Calculated properties

With r2SCAN, we obtain for LSAO (P42/nmc) a shear modulus of 91 GPa and a tensile modulus of 228 GPa.
Calculations on Mn2C (I4/m) with r2SCAN yield a shear modulus of 37 GPa and a tensile modulus of 98 GPa.
With PBEsol, we obtain for Au9MgK2 (Pmm2) a shear modulus of 32 GPa and a tensile modulus of 85 GPa.
With r2SCAN, we obtain for Mg3Tb (Fm-3m) a shear modulus of 30 GPa and a tensile modulus of 73 GPa.
Calculations on parakeldyshite (ZrNa2Si2O7) (P-1) with r2SCAN yield a shear modulus of 39 GPa and a tensile modulus of 95 GPa.
Calculations on ReTa4 (I4/m) with r2SCAN yield a shear modulus of 90 GPa and a tensile modulus of 239 GPa.
With r2SCAN, we obtain for YMgCu4 (F-43m) a shear modulus of 50 GPa and a tensile modulus of 128 GPa.
Calculations on Y14LiNaSi16 (Pmm2) with r2SCAN yield a shear modulus of 57 GPa and a tensile modulus of 136 GPa.
With r2SCAN, we obtain for Nb12NiSi5 (I422) a shear modulus of 120 GPa and a tensile modulus of 300 GPa.
Calculations on Pd9La8Se12 (I-42d) with r2SCAN yield a shear modulus of 30 GPa and a tensile modulus of 79 GPa.
With r2SCAN, we obtain for In12Tl2Mg5Si5As4P20 (I-42m) a shear modulus of 34 GPa and a tensile modulus of 87 GPa.
With r2SCAN, we obtain for VTi4Th2Ca2RbO16 (C2/c) a shear modulus of 51 GPa and a tensile modulus of 134 GPa.
Calculations on Ir6Y7 (R-3m) (treated as non-magnetic) with r2SCAN yield a shear modulus of 38.1 GPa and a tensile modulus of 101 GPa.
With r2SCAN, we obtain for Co7Ti4Si4 (P-43m) a shear modulus of 110 GPa and a tensile modulus of 281 GPa.
Calculations on TaWCoTl (I4/mmm) with r2SCAN yield a shear modulus of 70 GPa and a tensile modulus of 179 GPa.
Calculations on GeSiB5 (C2) with r2SCAN yield a shear modulus of 144 GPa and a tensile modulus of 331 GPa.